Ge5Si (P3m1), under biaxial strain of +2.25% in the (11-20) plane, other dimensions fixed / GFN1-xTB (tight binding) / computed band gap 0.00 eV
NaAsCO (R3m) / SevenNet-0 (machine-learned potential) (remark: doubtful: it relaxed to a cell whose proportions differ from the given one's by over 8%; without LO-TO splitting) / highest zone-center phonon frequency 2099 cm-1
GaAlP2 (P-4m2), (001) plane strained biaxially by +1% / r2SCAN / hole mass (harmonic mean over directions) 0.314 m_e / energy relative to the unstrained cell 1.726 meV/atom / mean in-plane stress, positive in tension 1.392 GPa
PtCu3 (Pm-3m), +1.5% biaxial strain in the (111) plane / PBEsol (remark: without LO-TO splitting) / highest zone-center phonon frequency 236 cm-1